DFT results

r-TiAl$_2$ was studied in r2SCAN meta-GGA, where its heat of formation equals -0.47 eV atom⁻¹.
Within r2SCAN meta-GGA, Lu2IrGe2 (C2/m) is found to have a degree of cancellation of the positive thermal expansivity contribution by negative-γ phonon modes at T = 300 K (r2SCAN meta-GGA) of 0.00 %, a r2SCAN full-QHA average linear CTE at 300 K of 10.2 ppm/K and an average αK_T from 300 to 1000 K calculated with r²SCAN of 3.35 MPa/K.
The (001) surface of K2TeSe3 (P21/c) was studied in r2SCAN+rVV10, where its surface formation energy equals 0.20 J m⁻².
Within r2SCAN+U, Mn1 O4 V1 (Imma) (remark: without scattering by spins) is found to have a BTE-calculated LTC along the a axis at 300 K using r2SCAN+U of 18.03 W/(m K), a lattice thermal conductivity along the b axis at 300 K (BTE, r2SCAN+U) of 14.38 W/(m K), a κ$_L$ along c at 300 K (r2SCAN+U, phonon BTE) of 4.55 W/(m K), a lattice thermal conductivity along the most conductive direction at 300 K (BTE, r2SCAN+U) of 18.03 W/(m K) and a r2SCAN+U BTE mean phonon thermal conductivity at 300 K neglecting phonon-isotope scattering of 12.33 W/(m K).